crystal & symmetry & case & functional & remark & result \\
\hline
C-type Y2O3 & - & Fe(Y) defect, charge +1, spin 2, on the Y site with 6 O at a mean 2.28 Å, about Ci symmetry, nucleus: O with 1 Fe at 1.94 Å and 3 Y at 2.37 to 2.43 Å, 1.94 Å from the atom with the most spin, mean of 2 alike & r2SCAN on HSE06 geometries & in a test radical the isotropic part was over 25% off the all-electron value & a_iso(¹⁷O) -5.21 MHz; ¹⁷O anisotropic hfi parameter (A∥ − a)/2 3.06 MHz \\
amorphous HfO2 on single-layer WS2 & - & O atom (bonded to 1 O at 1.44 Å and 3 Hf at 2.30 to 2.32 Å; 1.4 Å from the defect's centre; 3.2 Å into the amorphous HfO2 from the interface) at an O dangling bond (backed by one Hf) (charge +1; 2.5 Å into the amorphous HfO2 from the interface) in a stack & HSE06 ΔSCF on HSE06+D3(BJ) geometries & atoms' shifts narrowly missed their lab check; one small model of the interface; atoms move off their sites & O 1s core-electron binding energy shift (ΔCEBE), zeroed at the interior average of the amorphous HfO2 film without the defect 2.80 eV \\
zircon-type HfSiO4 & - & La(Hf)–La(Hf) complex, charge -1, spin 1/2, about C2h symmetry, nucleus: O with 1 Si at 1.62 Å, 1 Hf at 2.11 Å and 1 La at 2.45 Å, 2.98 Å from the atom with the most spin, mean of 4 alike & DD-PBE0 on HSE06 geometries & - & a_iso(¹⁷O) -0.93 MHz; ¹⁷O anisotropic hfi parameter (A∥ − a)/2 -2.00 MHz; ¹⁷O quadrupole coupling constant -3.79 MHz; atomic spin population (Voronoi partitioning) 0.009 electrons \\
a-InZnO (In:Zn = 1:1) & - & O atom (bonded to 1 In and 3 Zn; 3.00 Å from the defect) at interstitial H (charge +1; as a hydroxyl; nearest metals In at 2.6 Å, In at 2.6 Å, In at 2.8 Å, Zn at 2.9 Å and Zn at 3.1 Å) & r2SCAN & such values missed their lab check; a learned potential made the glass & ¹⁷O C_Q -1.58 MHz; electric-field-gradient (EFG) asymmetry η 0.65 \\
aqueous cleavage of the Si-O bond of Si(OH)3-OB(OH)3⁻ (a cluster model of borosilicate glass) by H3PO4 with H3O⁺ & - & associative route in 1 M pre-associated etchant with 3 extra explicit solvent waters, an alternative to the lowest-lying route located & ωB97M-V/SMD//B3LYP-D4 & this method missed its lab check & activation free energy at 25 °C (largest rise from the reactants or any earlier minimum) 57.1 kJ mol⁻¹ \\
nitrided SiO2 on Si0.75Ge0.25(110) pseudomorphically strained to Si & - & O atom (bonded to 2 Si at 1.61 to 1.66 Å with an angle of 145°; 3.4 Å from the defect's centre; 0.5 Å into the amorphous SiO2 from the interface) at a Si dangling bond (backed by two Si and one Ge) (charge 0; spin moment 1 μB; 1.0 Å into the Si0.75Ge0.25 from the interface) in a stack & PBEsol ΔSCF on HSE06 geometries & atoms' shifts narrowly missed their lab check; one small model of the interface & initial-state contribution to the O 1s core-level shift relative to the mean line position inside defect-free amorphous SiO2 0.27 eV; core-hole relaxation contribution to the O 1s chemical shift vs. the defect-free a-SiO2 interior average -1.02 eV \\
SiH2Cl2 adsorbate on RuSi(110) in the CsCl structure, terminated by both Ru and Si, carrying 12.3 preadsorbed O per nm² & - & slab area 0.97 × 10⁻¹⁴ cm² per cell & rev-vdW-DF2 & the surface itself rearranges; it may split as it lands; the layer has a lower arrangement that the search missed; the search may have missed a lower arrangement of the layer; may include a further rebuilding of the surface & q_ads (Bader) 0.01 e; change in work function due to adsorption -0.11 eV; wavenumber of the stiffest harmonic adsorbate mode 2222 cm^-1 \\
diamond-cubic Ge & Fd-3m & C on Ge's site next to P on Ge's site, at the measured lattice, charge -1, C3v symmetry, local vibrational mode: the highest of 2, 2-fold degenerate & HSE06 & - & harmonic frequency calculated in the 64-atom host supercell with one k-point 721 cm^-1 \\